Computed values

crystal  space group  method  volume [Å³/atom]
MgP4O8  P-1, no. 2  MACE-MPA-0 (machine-learned potential)  15
W3S4Se2  P3m1, no. 156  r²SCAN+D3(BJ)  19
Sc4AuAg2Cd  R-3m, no. 166  PBEsol  20
Ca3Ni2O6  R-3c, no. 167  MACE-MPA-0 (machine-learned potential)  11